We ran band alignment in G0W0 (on r2SCAN's bands) on a (1 1 0)-oriented surface of Sm3GaO6 (Cmc21, #36) (remark: 4f levels left out) and found that its G0W0 ionization potential of the most stable surface is 6.60 eV and its EA (G0W0) is 0.74 eV.
When the (001) surface of LaVO4 (P21/c) is calculated with band alignment in G0W0 (on r2SCAN's bands), the G0W0 ionization potential of the most stable surface is 8.78 eV and the electron affinity χ of the lowest-energy surface from G_0W_0 is 3.06 eV.
When a (0 1 0)-oriented surface of BaZn2O3 (Cmc21, #36) is calculated with G0W0 from r2SCAN, with the vacuum from r2SCAN (remark: about 1.4 eV less on a face of like energy), the G0W0 ionization potential of the most stable surface is 6.14 eV and the electron affinity χ of the lowest-energy surface from G_0W_0 is 2.21 eV.
When the (-111) surface of NaPrF4 (P1) is calculated with band alignment in G0W0 (on r2SCAN's bands) (remark: 4f levels left out), the G0W0 ionization potential of the most stable surface is 11.52 eV and the electron affinity χ of the lowest-energy surface from G_0W_0 is -0.20 eV.
We ran G0W0 from r2SCAN, with the vacuum from r2SCAN on a (1 -1 0)-oriented surface of Zr3SnO8 (P1, #1) (remark: from the mean of two faces 0.5 eV apart; about 1.2 eV more on a face of like energy) and found that its G0W0 ionization potential of the most stable surface is 7.48 eV and its electron affinity χ of the lowest-energy surface from G_0W_0 is 1.98 eV.
We ran band alignment in G0W0 (on r2SCAN's bands) on a (0001)-oriented surface of Mg2Al2Se5 (P-3m1, #164) and found that its G0W0 ionization potential of the most stable surface is 6.29 eV and its EA (G0W0) is 3.50 eV.
When a (1 1 1)-oriented surface of double perovskite NaBa2IO6 is calculated with band alignment in G0W0 (on r2SCAN's bands), the G0W0 ionization potential of the most stable surface is 5.65 eV and the electron affinity χ of the lowest-energy surface from G_0W_0 is 0.39 eV.
We ran band alignment in G0W0 (on r2SCAN's bands) on a (1 1 0)-oriented surface of chalcopyrite MgSiAs2 and found that its G0W0 ionization potential of the most stable surface is 6.03 eV and its EA (G0W0) is 3.93 eV.
When a (3 0 -2)-oriented surface of CdAl4P4Se (Cm, #8) is calculated with band alignment in G0W0 (on r2SCAN's bands), the G0W0 ionization potential of the most stable surface is 6.76 eV and the electron affinity χ of the lowest-energy surface from G_0W_0 is 3.88 eV.
We ran band alignment in G0W0 (on r2SCAN's bands) on the (100) surface of HgIn2O4 (Fd-3m) and found that its G0W0 ionization potential of the most stable surface is 7.25 eV and its EA (G0W0) is 5.51 eV.
We ran band alignment in G0W0 (on r2SCAN's bands) on a (1 0 0)-oriented surface of Al4SnO7 (Pmn21, #31) (remark: edges about 0.7 eV deeper on a face of like energy) and found that its G0W0 ionization potential of the most stable surface is 7.99 eV and its electron affinity χ of the lowest-energy surface from G_0W_0 is 1.91 eV.
We ran band alignment in G0W0 (on r2SCAN's bands) on the (11-20) surface of HgCd4Te5 (R3m) and found that its G0W0 ionization potential of the most stable surface is 6.05 eV and its EA (G0W0) is 4.95 eV.
When the (10-12) surface of Y2ScN3 (P-3m1) is calculated with band alignment in G0W0 (on r2SCAN's bands), the G0W0 ionization potential of the most stable surface is 4.11 eV and the electron affinity χ of the lowest-energy surface from G_0W_0 is 3.05 eV.
We ran band alignment in G0W0 (on r2SCAN's bands) on a (1 0 0)-oriented surface of normal spinel MgAl2O4 (remark: a learned potential puts a cut that couldn't be used 0.15 J/m² lower) and found that its G0W0 ionization potential of the most stable surface is 8.81 eV and its EA (G0W0) is -0.01 eV.
We ran band alignment in G0W0 (on r2SCAN's bands) on the (110) surface of RbClF (I4/mmm) and found that its G0W0 ionization potential of the most stable surface is 8.41 eV and its electron affinity χ of the lowest-energy surface from G_0W_0 is 1.94 eV.
We ran band alignment in G0W0 (on r2SCAN's bands) on a (1 0 1)-oriented surface of Cs2TeO2F4 (I4/mmm, #139) and found that its G0W0 ionization potential of the most stable surface is 8.44 eV and its EA (G0W0) is 1.24 eV.
When a (1 3 2)-oriented surface of Cd4BeTe5 (I-4, #82) is calculated with band alignment in G0W0 (on r2SCAN's bands), the G0W0 ionization potential of the most stable surface is 6.33 eV and the EA (G0W0) is 4.10 eV.
We ran band alignment in G0W0 (on r2SCAN's bands) on a (1 0 0)-oriented surface of ordered Rb0.5Na0.5OH (I4/mcm, #140) and found that its G0W0 ionization potential of the most stable surface is 7.06 eV and its EA (G0W0) is -0.14 eV.
When a (1 1 0)-oriented surface of ordered ZnSe0.25S0.75 (P-43m, #215) is calculated with band alignment in G0W0 (on r2SCAN's bands), the G0W0 ionization potential of the most stable surface is 7.19 eV and the EA (G0W0) is 3.80 eV.
We ran band alignment in G0W0 (on r2SCAN's bands) on a (1 1 0)-oriented surface of Y3AlS6 (Cmc21, #36) and found that its G0W0 ionization potential of the most stable surface is 6.96 eV and its EA (G0W0) is 3.25 eV.
We ran band alignment in G0W0 (on r2SCAN's bands) on the (31-1) surface of Ca2Ge3O8 (C2/m) and found that its G0W0 ionization potential of the most stable surface is 8.69 eV and its EA (G0W0) is 2.72 eV.
When a (1 1 0)-oriented surface of Y3Si6N11 (P4bm, #100) is calculated with band alignment in G0W0 (on r2SCAN's bands), the G0W0 ionization potential of the most stable surface is 4.96 eV and the EA (G0W0) is 0.16 eV.
When the (110) surface of zinc-blende MgSe (F-43m) is calculated with band alignment in G0W0 (on r2SCAN's bands), the G0W0 ionization potential of the most stable surface is 7.85 eV and the EA (G0W0) is 3.22 eV.
We ran band alignment in G0W0 (on r2SCAN's bands) on a (0 1 0)-oriented surface of CaInBr3 (Cmcm, #63) and found that its G0W0 ionization potential of the most stable surface is 7.20 eV and its EA (G0W0) is 2.26 eV.